Calculated properties

The (110) surface of ZrTiN₂ in P4/mmm, No. 123 (8.8 Å thick layer) was studied in DFT-PBEsol, where its average nearest-neighbour interatomic distance equals 2.104 Å, its slab thickness between the outermost nuclei equals 6.766 Å and its minimum atomic pair distance r_min equals 1.978 Å.

Within PBEsol+U, a substitutional Ti impurity at the Sc site (site 2 of 2) in Sc₂InAlO₆ in R3, No. 146 (1 out of 8) is found to have a total spin magnetic moment of the cell of 0.999 μ_B and a largest atomic spin magnetic moment of 0.890 μ_B.

Within DFT-PBE, TiPtSi₂ in Pmn2₁, No. 31 is found to have a density of states N(E) averaged over approximately E_F ± 0.4 eV of 0.423 states/eV per atom.

A neutral Ga vacancy in BaPtZnGa in R3m (32-atom cell) was studied in DFT-PBEsol, where its density of states N(E) averaged over approximately E_F ± 0.4 eV equals 0.518 states/eV per atom.